rev-vdW-DF2 on r2SCAN+rVV10 geometries gives the reaction Al-O + H2O → Al-OH + H-O of one molecule with one Al-O bond in a-Al3O3N (for one typical Al–O bond of length 1.72 Å, Al bound to 3 O and 1 N, departing O bound to 3 Al, Al–O–Al angles of 109° and 144° to this bond) (remark: barely checked against measurements; a learned potential made the glass; other bonds change too; probably about 0.2 eV too low, to judge by coupled cluster on molecules; the search is unsure in glasses with a metal; includes the molecule's move from another atom, where it may react more easily; the attacked bond doesn't fully break) an activation barrier (from the molecule's lowest state beside the bond) of 0.21 eV. HSE gives the Al–vacancy complex (Al_Mg–V_Mg) in magnesium monoxide (MgO) (at the energy minimum of the migration path) (remark: a rival form or path lies close; not checked against measurements) a lowest principal value of the elastic dipole (positive if it expands the crystal) (charge -1, Fermi level at the valence band top) of -1.7 eV, a middle principal value of the elastic dipole (positive if it expands the crystal) (charge -1, Fermi level at the valence band top) of -1.7 eV and a highest principal value of the elastic dipole (positive if it expands the crystal) (charge -1, Fermi level at the valence band top) of -0.4 eV. LC-ωPBE-D3(BJ)/SMD//B3LYP-D4 gives the splitting of the silicon–hydrogen bond of Si(SiH3)3–H (a cluster mimicking silicon) by the F⁻ anion in water (explicit solvation by 3 extra waters, 1 molar etchant, direct channel, not via an adduct) (remark: this method missed its lab check; the change with temperature is unreliable) a log10 of the Eyring rate per bond in s⁻¹ (80 °C, 1 mol/L of etchant) of -8.7. B3LYP-D4/C-PCM with no outer waters predicts that [Co(OH)2(H2O)4](aq) (octahedral structure, 2S + 1 = 4) has a bond length from Co to hydroxide of 1.964 Å, a shortest bond length from Co to water of 2.294 Å and a longest bond length from Co to water of 2.299 Å. HSE predicts that polar Pca2₁ ZrO2 with cation-site fractions of 6.25% Y and 6.25% Nb (fully relaxed (zero stress), one Zr28Y2Nb2O64 SQS realization, single ferroelectric domain, Voigt axes 1 ∥ long lattice vector and 3 ∥ P counted from fluorite) (remark: not checked against measurements) has a piezoelectric constant d33 of -1.7 pm/V, a piezoelectric constant d31 of -5.7 pm/V, a piezoelectric constant d32 of -2.5 pm/V, a piezoelectric constant d15 of -4.6 pm/V, a piezoelectric constant d24 of 8.2 pm/V and a piezoelectric constant d33,f of a clamped film (along c) of -3.91 pm/V. binary-encounter-Bethe (BEB) theory on Hartree-Fock orbitals with an ωB97M-V threshold predicts that gaseous Bi(OtBu)3 (name: tris(tert-butoxo)bismuth) (remark: not checked against measurements) has a peak total electron-impact ionization cross section of 39.3 Å² and an electron energy at the peak of the ionization cross section of 78 eV. LDA on r2SCAN geometries predicts that the γ-line for a rigid shift of 1/6[11-2] on the (111) plane of aluminium antimonide (AlSb) [F-43m, cubic] (glide set, p-type, free carriers 2×10²⁰ /cm³) (remark: not checked against measurements) has a unstable stacking fault energy (relaxed only along the normal) of 1047 mJ/m² and a fault energy after the whole slip (relaxed only along the normal) of 20.9 mJ/m². HSE predicts that Hf on In's site next to Zn on Ga's site in InGaZnO4 [P2/m] (with its cations ordered, in its lowest form at each charge) (remark: not checked against measurements) has a transition level above valence band (+1/0) of 0.44 eV, a pressure coefficient of the transition level's height above the valence band (+1/0) of -14 meV/GPa and a pressure coefficient of the transition level's depth below the conduction band (+1/0) of 37 meV/GPa.